Task: estimate the r2SCAN result for SrRuSi2(001) surface (space group P21/m, No. 11).
Answer: work function 3.3 eV